Formula  Symmetry  Method  Remark  Result  experiment
Cu₂Y₂O₂SeS  P4mm, no. 99  r²SCAN with spin–orbit coupling  -  σ/τ (undoped, 900 K) 7.7e-05 ×10¹⁸ per Ω m s  -
InP₁₋ₓSbₓ (x = 0.3125)–InₓGa₁₋ₓAs (x = 0.6875) heterointerface on a (001) InAs substrate  -  HSE06 with spin–orbit coupling  -  Ec(In₀.₆₈₇₅Ga₀.₃₁₂₅As) - Ec(InP₀.₆₈₇₅Sb₀.₃₁₂₅) -0.424 eV; theoretical bandgap of InP₀.₆₈₇₅Sb₀.₃₁₂₅ 0.602 eV  -
Ca-Al compound Ca₃Al  Pnma, no. 62  DFT (r2SCAN)  -  energy above hull (E_hull) 29 meV/atom; N(EF) 0.29 per eV per atom; band-structure Sommerfeld coefficient γ_band 2.76 mJ/(mol K²)  Ca3Al (amorphous): Sommerfeld coefficient 2.54 ×10⁻⁴ k_B/K per atom (low-temperature specific heat)
Rb6OBr3  R-3c  r²SCAN+rVV10  -  unsigned quadrupole coupling constant (QCC) of O 0.052 MHz; highest-frequency O NQR line 0.016 MHz; electric field gradient (EFG) Vzz at bromine nuclei -0.79 ×10²¹ V/m²; quadrupole asymmetry parameter for bromine 0.54; unsigned quadrupole coupling constant (QCC) of Br 5.92 MHz; highest-frequency Br NQR line 3.10 MHz  -
silver chromium zirconium sulfide (AgCrZrS₄)  Cm, no. 8  r²SCAN with spin–orbit coupling  -  magnetocrystalline anisotropy K 0.0041 MJ/m³; magnetocrystalline anisotropy energy 0.0037 meV per magnetic atom  -
wurtz-kesterite SnZnLi₂Se₄  -  r²SCAN with spin–orbit coupling  -  intrinsic thermopower at 900 K with a scattering rate proportional to the density of states -866 uV/K  -
Ag-Au-Bi compound Ag₆AuBi  P-6m2, no. 187  DFT (r2SCAN)  -  electric field gradient (EFG) Vzz at gold nuclei -5.15 ×10²¹ V/m²; quadrupole asymmetry parameter for gold 0.00; unsigned quadrupole coupling constant (QCC) of Au 68.1 MHz; highest-frequency Au NQR line 34.1 MHz  -
GeSb₂Te₄(0001) grown on GeSe(001)  -  r²SCAN+rVV10 with HSE06 band edges  this method missed its lab check  Ev(GeSb₂Te₄) - Ev(GeSe) 0.11 eV; Ec(GeSb₂Te₄) - Ec(GeSe) -1.09 eV  -